First-principles data

crystal & system & theory & remark & result \\
\hline
amorphous SiO2 with 4.1 OH per nm² & H2 adsorbed on a full inhibitor layer of acetic acid (bound by AcOH + OH* → C2H3O2* + H2O; 3.4 per nm²), 1.45 nm² cell & transition-state theory on r2SCAN+rVV10 & this method missed its lab check on layers' densities and losses; one patch of a glass that a learned potential made; the slab has a lower form & activation energy of non-dissociative desorption at 250 °C (Arrhenius) 0.00 eV; lg(A/s⁻¹) for desorption of the undissociated molecule, T = 250 °C 12.9; base-10 logarithm of the rate constant for desorption of the intact molecule in s⁻¹ at 150 °C 12.8; base-10 logarithm of the rate constant for desorption of the intact molecule in s⁻¹ at 250 °C 12.8; base-10 logarithm of the rate constant for desorption of the intact molecule in s⁻¹ at 350 °C 12.8; base-10 logarithm of the rate constant for desorption of the intact molecule in s⁻¹ at 450 °C 12.8 \\
a-InGaZnO4 (cooling rate 3 K/ps) & O atom (of a hydroxyl; neighbours Ga at 1.85 Å (which has 4 O), Ga at 2.14 Å (5 O); H at 0.992 Å; 0.99 Å from the defect) at interstitial H (charge +1; as a hydroxyl; nearest metals Ga at 2.3 Å, Ga at 2.6 Å, In at 2.8 Å, In at 3.1 Å and In at 3.1 Å) & HSE06 ΔSCF on r2SCAN geometries & a learned potential made the glass; without the cell's charged background, about 0.2 eV higher per unit of positive charge & O 1s XPS binding energy shift vs. the mean over O atoms in the defect-free film 1.45 eV \\